Relaxed structures from a DFT study of Ga on Si's site near the interface of Si3N4 on the polar faces of GaN

They can include metastable forms and reference structures, such as a clean host or a free molecule. Learned potentials proposed many of the starting structures, and made any amorphous part.

A periodic cell (Ga76H21N146Si49, net moment 1 μB), relaxed in HSE06:
292
Lattice="11.4786 0 0 -0.4415 11.4701 0 -0.2932 -0.2245 23.9293" pbc="T T T"
H 7.254 10.3 0.023
N 10.159 1.239 0.457
N 0.03 6.637 0.541
N 9.183 4.412 0.686
N 6.997 1.97 0.817
N 3.843 2.72 0.842
N 0.763 3.573 0.841
N 6.139 4.988 0.77
N 2.168 8.861 0.835
N 10.539 9.642 0.789
N 4.306 11.09 0.78
N 1.687 0.438 0.86
N 3.059 5.78 0.884
N 8.308 7.362 0.93
N 5.268 8.081 0.899
N 7.42 10.406 1.011
Ga 8.739 2.507 1.26
Ga 9.232 10.976 1.323
Ga 6.533 0.274 1.449
Ga 0.406 1.687 1.363
Ga 5.694 3.178 1.41
Ga 10.95 4.881 1.416
Ga 4.756 6.264 1.417
Ga 1.782 7.032 1.365
Ga 10.136 7.846 1.351
Ga 0.842 10.186 1.391
Ga 3.379 0.906 1.451
Ga 2.584 4.087 1.468
Ga 7.85 5.568 1.464
Ga 3.919 9.339 1.493
Ga 7.001 8.618 1.561
N 0.355 1.743 3.339
N 8.799 2.507 3.274
N 10.967 4.832 3.337
N 10.107 7.847 3.313
N 9.221 10.939 3.301
N 6.537 0.196 3.401
N 3.478 0.948 3.403
N 5.657 3.261 3.371
N 2.571 3.999 3.409
N 7.878 5.55 3.383
N 4.819 6.315 3.386
N 1.692 7.088 3.351
N 3.912 9.362 3.411
N 0.816 10.122 3.364
N 7.006 8.613 3.464
Ga 1.684 0.452 3.98
Ga 10.092 1.238 3.993
Ga 7.014 1.996 3.958
Ga 3.904 2.734 4.026
Ga 0.803 3.511 3.997
Ga 9.213 4.268 3.985
Ga 6.105 5.028 4.022
Ga 3.027 5.804 3.976
Ga -0.052 6.6 4.013
Ga 8.353 7.335 4.018
Ga 2.124 8.86 4.017
Ga 10.531 9.646 3.975
Ga 7.457 10.427 4.008
Ga 5.232 8.081 4.055
Ga 4.347 11.157 4.051
N 7.01 1.982 5.931
N 9.216 4.269 5.936
N 3.026 5.796 5.94
N 10.527 9.643 5.933
N 1.689 0.454 5.954
N 10.092 1.22 5.955
N 3.905 2.738 5.976
N 0.81 3.507 5.952
N 6.118 5.027 5.963
N -0.067 6.575 5.957
N 8.345 7.338 5.958
N 5.232 8.087 5.987
N 2.133 8.867 5.964
N 7.455 10.409 5.959
N 4.347 11.155 5.992
Ga 6.562 0.204 6.597
Ga 3.45 0.96 6.611
Ga 0.38 1.727 6.616
Ga 8.764 2.487 6.588
Ga 5.676 3.238 6.591
Ga 2.579 4.017 6.595
Ga 10.98 4.783 6.59
Ga 7.886 5.548 6.565
Ga 4.785 6.293 6.596
Ga 1.714 7.073 6.579
Ga 10.105 7.871 6.596
Ga 7.007 8.619 6.575
Ga 3.901 9.365 6.598
Ga 0.81 10.145 6.606
Ga 9.216 10.908 6.608
N 8.759 2.488 8.543
N 5.67 3.227 8.544
N 10.992 4.78 8.543
N 7.882 5.557 8.503
N 4.79 6.277 8.543
N 1.718 7.064 8.516
N 10.111 7.892 8.543
N 7.001 8.619 8.518
N 3.904 9.346 8.533
N 6.551 0.186 8.56
N 3.453 0.957 8.564
N 0.387 1.72 8.588
N 2.578 4.006 8.555
N 0.819 10.135 8.573
N 9.214 10.904 8.569
Ga 9.206 4.292 9.131
Ga -0.052 6.591 9.132
Ga 8.337 7.347 9.119
Ga 5.239 8.07 9.135
Ga 10.088 1.221 9.195
Ga 6.994 1.969 9.191
Ga 3.899 2.738 9.211
Ga 0.834 3.504 9.236
Ga 6.129 5.008 9.156
Ga 3.015 5.786 9.196
Ga 2.144 8.836 9.178
Ga 7.443 10.389 9.188
Ga 4.321 11.128 9.167
Ga 1.712 0.433 9.253
Ga 10.546 9.668 9.266
N 8.348 7.37 11.034
N 10.066 1.237 11.146
N 9.199 4.329 11.057
N 6.144 4.969 11.108
N 3.008 5.78 11.144
N -0.06 6.62 11.053
N 5.254 8.027 11.07
N 2.166 8.787 11.111
N 4.279 11.073 11.104
N 1.723 0.414 11.221
N 6.994 1.947 11.163
N 3.895 2.738 11.168
N 0.826 3.511 11.238
N 7.428 10.384 11.162
N 10.552 9.729 11.29
Ga 6.47 0.142 11.721
Ga 8.771 2.557 11.709
Ga 10.962 4.857 11.651
Ga 7.872 5.618 11.712
Ga 4.8 6.235 11.705
Ga 10.095 7.888 11.727
Ga 6.999 8.572 11.706
Ga 3.926 9.257 11.733
Ga 3.488 0.938 11.845
Ga 0.367 1.687 11.829
Ga 5.663 3.204 11.773
Ga 1.677 7.037 11.804
Ga 2.603 4.033 11.919
Ga 0.954 10.068 11.918
Ga 9.129 10.988 11.854
H 3.745 1.115 13.444
H 0.288 1.457 13.391
N 6.071 -0.016 13.552
N 8.931 2.957 13.565
N 10.8 5.195 13.587
N 8.093 5.786 13.622
N 5.017 6.067 13.605
N 10.008 7.821 13.63
N 6.986 8.266 13.599
N 1.408 7.114 13.736
N 4.089 8.64 13.721
N 1.684 9.799 13.73
N 2.929 4.244 13.806
N 5.544 3.108 13.866
N 8.992 0.015 13.951
H -0.014 4.533 14.005
H 6.512 3.349 14.104
Si 9.151 4.583 14.077
H 4.294 9.582 14.086
Si 8.412 7.422 14.154
Si 5.504 7.578 14.194
Si -0.208 6.834 14.265
H 0.391 2.657 14.44
Si 4.533 4.62 14.352
Si 2.397 8.356 14.422
H 9.27 10.995 14.532
Si 5.541 1.31 14.574
Si 6.928 11.179 14.624
Si 8.781 1.727 14.726
Ga 0.778 10.582 15.032
N 0.527 3.363 15.164
N 7.2 1.373 15.281
Si 2.157 3.88 15.278
N 1.407 0.915 15.673
N 9.197 4.375 15.745
N 10.517 10.69 15.8
N 4.626 0.437 15.926
N 3.321 2.685 15.865
N 5.678 7.64 15.91
N 8.474 7.87 15.862
N 6.575 10.169 15.93
N 10.006 1.879 15.958
N -0.384 6.799 16.015
N 4.669 4.789 16.083
N 2.772 8.119 16.15
Si 10.579 3.483 16.183
H 9.057 5.179 16.34
Si 11.216 0.816 16.399
Si 3.009 1.127 16.383
N 1.933 5.238 16.397
Si 7.029 8.583 16.44
Si 9.825 7.62 16.905
Si 4.345 7.936 16.889
Si 5.273 10.856 16.93
Si 4.5 3.308 16.987
N 1.359 10.246 16.962
H 6.382 2.031 17.057
Si 3.428 5.376 17.203
Si 0.485 5.754 17.158
Si -0.303 10.251 17.343
N 4.261 9.571 17.549
N 11.054 4.217 17.622
Si 2.515 9.239 17.592
N 5.663 2.334 17.719
H 6.814 6.073 17.839
N 2.624 1.341 18.017
N 10.39 8.924 17.959
N -0.161 0.357 18.091
N 9.407 6.462 18.09
N 4.035 6.695 18.082
N 6.851 0.118 18.18
N 3.483 3.993 18.207
N 7.093 8.769 18.154
H 2.069 0.61 18.43
N 0.611 6.737 18.591
H 8.697 2.164 18.783
Si 7.936 6.014 18.791
Si 7.372 10.357 18.884
Si 2.666 2.742 18.983
Si 10.054 3.897 19.068
Si 5.911 1.275 19.155
N 9.628 2.222 19.181
N 8.351 4.446 19.331
N 2.105 8.858 19.329
Si 10.572 6.526 19.378
Si 10.34 0.694 19.486
N 8.973 10.665 19.525
Si 10.126 9.305 19.647
Si 6.498 8.127 19.716
Si 4.267 6.282 19.812
Si 1.609 7.273 19.931
N 4.977 -0.049 19.96
N 1.277 3.036 19.984
N 10.922 4.991 20.085
N 3.789 2.321 20.181
N 5.421 4.913 20.174
N 7.499 6.867 20.249
N 2.564 5.864 20.273
N 9.897 7.783 20.323
N 4.889 7.926 20.256
N 6.63 9.755 20.317
N 6.396 2.495 20.353
Si 7.106 4.067 20.43
N 2.139 0.323 20.536
Si 1.116 4.668 20.621
N -0.02 9.893 20.612
Si 1.722 10.067 20.584
Si 3.773 0.744 20.817
Si 4.9 3.377 20.772
Si 4.782 9.747 20.8
Si 1.128 1.604 21.075
H -0.379 10.695 21.141
N 10.989 0.931 21.18
N 0.697 7.364 21.547
Si 8.691 7.38 21.47
H 0.156 8.227 21.499
N 3.147 9.889 21.669
Si 7.262 10.096 21.914
N 8.368 0.285 22.162
N 7.367 4.31 22.171
N 0.77 4.837 22.329
N 8.196 8.747 22.324
N 4.534 3.639 22.431
N 9.543 6.035 22.365
N 5.533 10.15 22.401
H 7.563 0.824 22.498
N 4.081 0.94 22.49
Si 9.804 1.263 22.53
N 10.123 3.039 22.536
N 1.681 2.313 22.551
H 5.499 6.124 22.571
Si -0.17 6.242 22.644
Si 8.971 4.403 22.84
Si 5.797 4.728 22.95
Si 3.435 2.413 23.05
Si 0.38 3.36 23.05
Si 4.058 10.829 22.96
H 1.931 8.637 23.744
H 10.173 9.401 23.7
H 5.015 7.909 23.811
H 7.964 7.292 23.85

A periodic cell (Ga76H21N146Si49, charge -1), relaxed in HSE06:
292
Lattice="11.4786 0 0 -0.4415 11.4701 0 -0.2932 -0.2245 23.9293" pbc="T T T"
H 7.244 10.3 0.021
N 10.161 1.235 0.45
N 0.028 6.632 0.545
N 9.184 4.408 0.687
N 6.996 1.967 0.816
N 3.841 2.718 0.84
N 0.763 3.569 0.838
N 6.137 4.985 0.769
N 2.166 8.858 0.836
N 10.538 9.638 0.789
N 4.306 11.089 0.779
N 1.686 0.434 0.859
N 3.057 5.778 0.885
N 8.306 7.359 0.93
N 5.265 8.08 0.898
N 7.418 10.403 1.008
Ga 8.74 2.502 1.257
Ga 9.23 10.974 1.319
Ga 0.404 1.683 1.362
Ga 5.693 3.175 1.41
Ga 10.951 4.876 1.417
Ga 4.755 6.262 1.418
Ga 1.78 7.03 1.367
Ga 10.134 7.842 1.353
Ga 0.84 10.184 1.393
Ga 6.531 0.272 1.45
Ga 3.377 0.904 1.451
Ga 2.583 4.084 1.467
Ga 7.849 5.564 1.463
Ga 3.917 9.339 1.493
Ga 7 8.616 1.562
N 0.353 1.741 3.337
N 8.797 2.505 3.272
N 10.965 4.831 3.337
N 10.104 7.845 3.313
N 9.218 10.938 3.297
N 6.534 0.194 3.401
N 3.475 0.946 3.402
N 5.654 3.26 3.37
N 2.568 3.998 3.407
N 7.876 5.549 3.382
N 4.817 6.314 3.386
N 1.689 7.087 3.352
N 3.909 9.362 3.411
N 0.813 10.121 3.363
N 7.003 8.611 3.463
Ga 1.682 0.45 3.986
Ga 10.09 1.236 3.995
Ga 7.012 1.994 3.962
Ga 3.901 2.732 4.029
Ga 0.801 3.508 4
Ga 9.21 4.266 3.987
Ga 6.103 5.027 4.025
Ga 3.024 5.803 3.98
Ga -0.055 6.599 4.018
Ga 8.35 7.334 4.023
Ga 2.121 8.859 4.022
Ga 10.527 9.646 3.979
Ga 7.455 10.426 4.012
Ga 5.23 8.081 4.059
Ga 4.345 11.156 4.056
N 7.006 1.981 5.93
N 9.212 4.269 5.935
N 3.022 5.797 5.941
N 10.522 9.643 5.932
N 1.685 0.453 5.955
N 10.088 1.219 5.953
N 3.901 2.737 5.975
N 0.806 3.507 5.951
N 6.114 5.026 5.963
N -0.072 6.577 5.959
N 8.341 7.339 5.959
N 5.228 8.088 5.989
N 2.129 8.868 5.965
N 7.452 10.409 5.958
N 4.344 11.155 5.993
Ga 6.559 0.203 6.608
Ga 3.446 0.959 6.62
Ga 0.374 1.727 6.625
Ga 8.76 2.486 6.595
Ga 5.672 3.236 6.598
Ga 2.575 4.016 6.602
Ga 10.976 4.783 6.596
Ga 7.882 5.548 6.571
Ga 4.782 6.293 6.602
Ga 1.71 7.074 6.587
Ga 10.101 7.874 6.607
Ga 7.003 8.622 6.586
Ga 3.896 9.366 6.607
Ga 0.803 10.144 6.617
Ga 9.212 10.907 6.618
N 8.754 2.488 8.542
N 5.665 3.227 8.545
N 10.986 4.782 8.542
N 7.877 5.558 8.504
N 4.787 6.278 8.544
N 1.713 7.065 8.519
N 10.106 7.899 8.549
N 6.997 8.623 8.524
N 3.897 9.348 8.537
N 6.546 0.187 8.562
N 3.447 0.956 8.566
N 0.38 1.722 8.587
N 2.575 4.007 8.555
N 0.808 10.134 8.577
N 9.207 10.904 8.568
Ga 9.2 4.29 9.137
Ga -0.059 6.594 9.14
Ga 8.333 7.349 9.129
Ga 5.235 8.073 9.144
Ga 10.081 1.215 9.216
Ga 6.989 1.968 9.204
Ga 3.894 2.738 9.223
Ga 0.829 3.505 9.244
Ga 6.125 5.006 9.166
Ga 3.012 5.787 9.202
Ga 2.136 8.839 9.19
Ga 7.444 10.395 9.216
Ga 4.317 11.13 9.183
Ga 1.701 0.432 9.263
Ga 10.534 9.68 9.301
N 8.344 7.369 11.039
N 10.058 1.234 11.144
N 9.192 4.331 11.055
N 6.14 4.968 11.113
N 3.007 5.782 11.145
N -0.067 6.624 11.055
N 5.249 8.029 11.074
N 2.156 8.789 11.118
N 4.272 11.076 11.111
N 1.705 0.411 11.216
N 6.987 1.95 11.166
N 3.891 2.74 11.171
N 0.825 3.522 11.234
N 7.422 10.39 11.172
N 10.536 9.742 11.311
Ga 6.465 0.147 11.75
Ga 8.772 2.551 11.719
Ga 10.954 4.857 11.658
Ga 7.87 5.617 11.721
Ga 4.798 6.236 11.713
Ga 10.092 7.901 11.734
Ga 6.997 8.584 11.706
Ga 3.919 9.262 11.743
Ga 0.352 1.692 11.837
Ga 5.658 3.199 11.787
Ga 1.671 7.035 11.806
Ga 3.464 0.934 11.864
Ga 2.602 4.035 11.931
Ga 0.937 10.07 11.942
Ga 9.102 11.019 11.993
H 3.61 1.099 13.437
H 0.263 1.514 13.385
N 6.034 -0.005 13.573
N 8.941 2.96 13.562
N 10.784 5.202 13.582
N 8.088 5.784 13.633
N 5.033 6.064 13.607
N 10.01 7.824 13.637
N 6.993 8.266 13.596
N 1.41 7.083 13.738
N 4.101 8.625 13.721
N 1.693 9.754 13.737
N 2.947 4.264 13.81
N 8.951 0.05 13.856
N 5.561 3.109 13.884
H -0.031 4.537 14.014
H 6.535 3.351 14.1
Si 9.146 4.574 14.086
H 4.295 9.569 14.086
Si 8.413 7.42 14.15
Si 5.517 7.574 14.194
Si -0.212 6.825 14.262
Si 4.551 4.622 14.369
Si 2.409 8.319 14.421
H 0.445 2.673 14.487
Si 5.616 1.321 14.623
Si 6.971 11.185 14.575
Si 8.844 1.65 14.661
N 0.529 3.448 15.147
Ga 0.985 10.622 15.107
N 7.252 1.368 15.3
Si 2.164 3.91 15.28
H 9.739 10.436 15.288
N 1.449 0.939 15.598
N 9.197 4.363 15.754
N 10.604 10.66 15.767
N 4.632 0.478 15.931
N 10.076 1.852 15.914
N 3.358 2.752 15.877
N 5.703 7.636 15.909
N 8.484 7.887 15.858
N 6.582 10.181 15.909
N -0.386 6.792 16.019
N 4.705 4.829 16.101
N 2.806 8.078 16.142
Si 10.589 3.473 16.167
Si -0.117 0.85 16.325
Si 2.977 1.199 16.323
H 9.069 5.166 16.351
N 1.949 5.258 16.417
Si 7.034 8.604 16.429
Si 9.816 7.598 16.905
Si 4.371 7.937 16.882
Si 5.269 10.868 16.903
Si 4.532 3.34 16.999
N 1.321 10.106 17.006
H 6.409 2.049 17.061
Si 3.446 5.394 17.209
Si 0.491 5.752 17.159
Si -0.302 10.215 17.367
N 4.264 9.571 17.537
N 11.056 4.215 17.617
Si 2.521 9.183 17.611
N 5.696 2.36 17.729
H 6.809 6.063 17.846
N -0.149 0.338 18.042
N 2.623 1.366 17.984
N 10.32 8.924 17.952
N 9.402 6.447 18.095
N 4.053 6.709 18.097
N 7.094 8.773 18.15
N 6.851 0.119 18.175
N 3.508 4.015 18.227
H 2.073 0.621 18.38
N 0.606 6.747 18.598
H 8.755 2.146 18.654
Si 7.931 6.003 18.796
Si 7.371 10.363 18.876
Si 2.676 2.748 18.966
Si 5.92 1.276 19.147
Si 10.061 3.894 19.055
N 9.637 2.215 19.152
N 8.354 4.438 19.34
Si 10.359 0.692 19.439
Si 10.569 6.52 19.379
N 2.137 8.833 19.363
N 8.975 10.673 19.518
Si 10.108 9.3 19.648
Si 6.502 8.13 19.71
Si 4.273 6.284 19.816
Si 1.609 7.266 19.946
N 4.984 -0.05 19.962
N 1.287 3.037 19.977
N 10.925 4.985 20.085
N 3.787 2.32 20.178
N 5.429 4.913 20.188
N 7.499 6.868 20.249
N 2.565 5.86 20.282
N 9.899 7.777 20.329
N 4.899 7.928 20.27
N 6.638 9.757 20.315
N 6.393 2.488 20.365
Si 7.109 4.054 20.434
N 2.145 0.317 20.528
Si 1.12 4.663 20.618
N -0.019 9.891 20.59
Si 1.729 10.059 20.581
Si 3.777 0.744 20.81
Si 4.899 3.375 20.771
Si 4.787 9.746 20.799
Si 1.135 1.604 21.059
H -0.373 10.708 21.102
N 10.993 0.936 21.155
Si 8.689 7.376 21.47
H 0.153 8.223 21.507
N 0.696 7.363 21.562
N 3.151 9.889 21.678
Si 7.266 10.095 21.91
N 8.373 0.281 22.159
N 7.368 4.303 22.176
N 0.77 4.833 22.328
N 8.2 8.745 22.325
N 4.53 3.64 22.432
N 9.541 6.03 22.369
N 5.539 10.152 22.402
H 7.571 0.82 22.498
N 4.083 0.941 22.487
Si 9.81 1.259 22.51
N 1.679 2.307 22.545
N 10.123 3.034 22.532
H 5.506 6.124 22.575
Si -0.172 6.237 22.646
Si 8.971 4.397 22.84
Si 5.797 4.725 22.947
Si 3.433 2.41 23.046
Si 0.381 3.354 23.045
Si 4.061 10.829 22.957
H 1.929 8.634 23.745
H 10.171 9.396 23.7
H 7.963 7.29 23.85
H 5.012 7.908 23.81

A periodic cell (Ga76H21N146Si49, charge +1), relaxed in HSE06:
292
Lattice="11.4786 0 0 -0.4415 11.4701 0 -0.2932 -0.2245 23.9293" pbc="T T T"
H 7.245 10.298 0.025
N 10.159 1.236 0.455
N 0.028 6.633 0.543
N 9.181 4.409 0.687
N 6.995 1.968 0.814
N 3.842 2.719 0.843
N 0.761 3.57 0.842
N 6.134 4.985 0.767
N 2.167 8.86 0.834
N 10.538 9.639 0.789
N 4.305 11.091 0.782
N 1.686 0.438 0.872
N 3.055 5.778 0.897
N 8.305 7.359 0.93
N 5.265 8.08 0.898
N 7.417 10.404 1.012
Ga 8.737 2.504 1.26
Ga 9.23 10.973 1.322
Ga 0.399 1.688 1.367
Ga 5.695 3.176 1.413
Ga 10.948 4.878 1.419
Ga 4.759 6.265 1.419
Ga 1.776 7.035 1.369
Ga 10.132 7.844 1.352
Ga 0.839 10.181 1.391
Ga 6.533 0.273 1.452
Ga 3.382 0.906 1.457
Ga 2.58 4.079 1.472
Ga 7.848 5.565 1.463
Ga 3.918 9.338 1.494
Ga 7 8.616 1.563
N 0.353 1.742 3.341
N 8.796 2.505 3.274
N 10.965 4.831 3.338
N 10.105 7.845 3.313
N 9.219 10.937 3.3
N 6.535 0.195 3.404
N 3.476 0.947 3.405
N 5.655 3.26 3.372
N 2.569 3.998 3.41
N 7.875 5.548 3.382
N 4.816 6.313 3.386
N 1.691 7.087 3.352
N 3.911 9.361 3.412
N 0.814 10.121 3.363
N 7.004 8.611 3.465
Ga 1.682 0.45 3.981
Ga 10.089 1.235 3.991
Ga 7.013 1.994 3.959
Ga 3.903 2.733 4.027
Ga 0.801 3.509 3.997
Ga 9.21 4.266 3.984
Ga 6.104 5.027 4.022
Ga 3.025 5.803 3.977
Ga -0.055 6.598 4.013
Ga 8.351 7.332 4.017
Ga 2.123 8.859 4.017
Ga 10.528 9.645 3.973
Ga 7.456 10.425 4.007
Ga 5.231 8.08 4.055
Ga 4.346 11.155 4.052
N 7.007 1.982 5.933
N 9.214 4.269 5.936
N 3.024 5.795 5.943
N 10.525 9.641 5.933
N 1.687 0.453 5.955
N 10.09 1.219 5.955
N 3.903 2.737 5.978
N 0.808 3.506 5.953
N 6.116 5.025 5.964
N -0.068 6.574 5.958
N 8.342 7.337 5.958
N 5.23 8.086 5.988
N 2.132 8.866 5.965
N 7.453 10.408 5.959
N 4.345 11.154 5.994
Ga 6.561 0.203 6.594
Ga 3.448 0.958 6.609
Ga 0.377 1.726 6.612
Ga 8.761 2.487 6.585
Ga 5.674 3.237 6.591
Ga 2.577 4.016 6.593
Ga 10.977 4.782 6.587
Ga 7.884 5.546 6.563
Ga 4.785 6.292 6.593
Ga 1.712 7.072 6.577
Ga 10.102 7.869 6.591
Ga 7.006 8.618 6.572
Ga 3.9 9.364 6.596
Ga 0.808 10.144 6.601
Ga 9.213 10.907 6.603
N 8.757 2.489 8.542
N 5.666 3.226 8.548
N 10.989 4.78 8.543
N 7.88 5.555 8.504
N 4.789 6.276 8.545
N 1.717 7.063 8.519
N 10.109 7.89 8.542
N 7 8.619 8.518
N 3.904 9.346 8.534
N 6.549 0.187 8.56
N 3.45 0.956 8.566
N 0.384 1.721 8.587
N 2.577 4.005 8.557
N 0.817 10.134 8.572
N 9.211 10.904 8.568
Ga 9.203 4.291 9.128
Ga -0.055 6.589 9.125
Ga 8.335 7.345 9.114
Ga 5.24 8.069 9.128
Ga 1.706 0.434 9.243
Ga 10.085 1.221 9.189
Ga 6.993 1.968 9.187
Ga 3.896 2.737 9.207
Ga 0.83 3.504 9.229
Ga 6.129 5.007 9.153
Ga 3.017 5.784 9.187
Ga 2.144 8.837 9.166
Ga 7.441 10.389 9.182
Ga 4.321 11.129 9.161
Ga 10.541 9.666 9.252
N 8.347 7.368 11.032
N 10.062 1.238 11.141
N 9.198 4.33 11.059
N 6.143 4.969 11.112
N 3.01 5.779 11.147
N -0.06 6.622 11.053
N 5.255 8.025 11.07
N 2.166 8.791 11.11
N 4.279 11.074 11.103
N 1.714 0.41 11.219
N 6.992 1.948 11.163
N 3.89 2.737 11.175
N 0.825 3.514 11.236
N 7.426 10.385 11.161
N 10.547 9.726 11.286
Ga 10.959 4.856 11.647
Ga 6.47 0.144 11.717
Ga 8.77 2.558 11.707
Ga 7.873 5.617 11.71
Ga 4.804 6.236 11.702
Ga 10.091 7.886 11.719
Ga 7.001 8.575 11.7
Ga 3.933 9.259 11.714
Ga 3.479 0.933 11.84
Ga 0.357 1.692 11.83
Ga 5.663 3.202 11.762
Ga 1.679 7.038 11.773
Ga 9.127 10.991 11.845
Ga 2.599 4.03 11.904
Ga 0.936 10.07 11.879
H 3.674 1.067 13.437
H 0.276 1.485 13.387
N 6.079 -0.005 13.554
N 8.93 2.958 13.566
N 10.798 5.203 13.588
N 8.09 5.791 13.625
N 5.015 6.07 13.61
N 10.011 7.827 13.627
N 6.991 8.272 13.596
N 1.413 7.122 13.73
N 4.098 8.64 13.727
N 2.922 4.278 13.82
N 1.631 9.708 13.75
N 5.537 3.106 13.88
N 9.003 0.012 13.952
H -0.022 4.535 14.011
H 6.509 3.352 14.099
Si 9.144 4.583 14.08
H 4.311 9.582 14.091
Si 8.413 7.425 14.155
Si 5.519 7.579 14.198
Si -0.23 6.832 14.275
Si 4.548 4.625 14.366
H 0.407 2.663 14.465
Si 2.447 8.318 14.452
H 9.288 10.99 14.519
Si 5.579 1.315 14.587
Si 6.939 11.176 14.623
Si 8.802 1.724 14.729
Ga 0.836 10.568 15.084
N 0.513 3.4 15.163
N 7.221 1.371 15.289
Si 2.134 3.912 15.298
N 1.417 0.932 15.575
N 9.186 4.374 15.749
N 10.552 10.692 15.793
N 4.62 0.456 15.911
N 3.3 2.724 15.869
N 5.696 7.632 15.913
N 8.481 7.879 15.86
N 6.57 10.17 15.927
N 10.032 1.874 15.953
N -0.384 6.805 16.02
N 4.671 4.794 16.094
Si 10.567 3.487 16.192
N 2.802 8.091 16.157
Si 2.981 1.137 16.332
H 9.036 5.175 16.345
Si -0.198 0.83 16.365
N 1.931 5.26 16.41
Si 7.038 8.589 16.444
Si 9.822 7.624 16.913
Si 4.373 7.93 16.903
Si 5.271 10.864 16.93
Si 4.505 3.317 17.003
N 1.353 10.174 16.985
H 6.393 2.042 17.066
Si 3.426 5.385 17.219
Si 0.475 5.76 17.173
Si -0.303 10.253 17.358
N 4.261 9.569 17.541
N 11.054 4.222 17.626
Si 2.522 9.207 17.627
N 5.66 2.331 17.718
H 6.821 6.069 17.84
N 2.608 1.345 17.979
N 10.366 8.932 17.959
N -0.139 0.366 18.077
N 9.411 6.462 18.094
N 4.05 6.695 18.094
N 6.843 0.12 18.178
N 3.474 3.993 18.208
N 7.093 8.772 18.156
H 2.006 0.63 18.36
N 0.611 6.749 18.598
H 8.689 2.168 18.818
Si 7.94 6.012 18.796
Si 7.372 10.364 18.886
Si 2.664 2.728 18.978
Si 10.056 3.899 19.073
Si 5.9 1.271 19.163
N 9.637 2.224 19.172
N 8.356 4.445 19.337
Si 10.573 6.529 19.388
N 2.125 8.842 19.354
Si 10.351 0.699 19.474
N 8.976 10.676 19.515
Si 6.505 8.129 19.722
Si 10.119 9.308 19.652
Si 4.276 6.281 19.828
N 4.977 -0.063 19.96
N 1.29 3.03 19.987
Si 1.61 7.267 19.95
N 3.816 2.3 20.145
N 10.933 4.991 20.086
N 5.424 4.907 20.169
N 2.568 5.858 20.276
N 7.501 6.866 20.251
N 9.896 7.785 20.329
N 4.896 7.925 20.265
N 6.637 9.757 20.32
N 6.403 2.491 20.352
Si 7.111 4.063 20.436
N 2.142 0.322 20.523
Si 1.123 4.662 20.627
N -0.018 9.893 20.605
Si 1.725 10.064 20.59
Si 3.775 0.734 20.815
Si 4.903 3.37 20.768
Si 4.785 9.742 20.809
Si 1.13 1.596 21.077
H -0.375 10.699 21.13
N 10.992 0.928 21.175
Si 8.692 7.378 21.478
H 0.158 8.225 21.506
N 0.697 7.36 21.554
N 3.147 9.891 21.677
Si 7.265 10.098 21.92
N 8.369 0.285 22.161
N 7.365 4.308 22.172
N 0.774 4.832 22.332
N 8.197 8.746 22.327
N 4.525 3.636 22.422
N 9.544 6.029 22.365
N 5.535 10.15 22.404
H 7.566 0.822 22.504
N 4.082 0.941 22.486
Si 9.805 1.26 22.529
N 10.123 3.036 22.533
N 1.68 2.305 22.552
H 5.492 6.118 22.566
Si -0.171 6.236 22.651
Si 8.97 4.398 22.843
Si 5.792 4.723 22.949
Si 4.06 10.83 22.965
Si 3.434 2.409 23.053
Si 0.378 3.354 23.052
H 1.93 8.635 23.744
H 10.171 9.398 23.7
H 5.014 7.908 23.81
H 7.959 7.29 23.851
